{"formula": "CaBi2HfO6", "sg": "R3", "case": "pressurized to 6 GPa", "xc": "r²SCAN", "remark": "without LO-TO splitting", "highest-frequency Γ mode without LO–TO splitting [cm-1]": 686}
{"formula": "ScSbS3", "sg": "R3c", "xc": "r²SCAN", "calculated E_gap [eV]": 1.7}